a free-standing (100) film of 7 cation layers cut from body-centred tetragonal (P42/mnm) AlN (pristine surface, indexed using lattice parameters 5.3, 5.3 and 3.1 Å) was studied in r2SCAN+rVV10 (remark: not checked against measurements), where its mean Bader charge of the cations in cation layer 1, counted inward from the surface and averaged over the two faces equals 2.39 e, its mean Bader charge of the cations in cation layer 2, counted inward from the surface and averaged over the two faces equals 2.42 e, its mean Bader charge of the cations in cation layer 3, counted inward from the surface and averaged over the two faces equals 2.42 e and its mean Bader charge of the cations in cation layer 4, counted inward from the surface and averaged over the two faces equals 2.42 e.

a free-standing (111) film of 5 cation layers cut from cubic (fluorite, Fm-3m) CeO2 (with 7 H2O taken up on each face per 51 Å² cell) was studied in r2SCAN+rVV10 (remark: not checked against measurements), where its mean Bader charge of the cations in cation layer 1, counted inward from the surface and averaged over the two faces equals 2.41 e, its mean Bader charge of the cations in cation layer 2, counted inward from the surface and averaged over the two faces equals 2.39 e and its mean Bader charge of the cations in cation layer 3, counted inward from the surface and averaged over the two faces equals 2.39 e.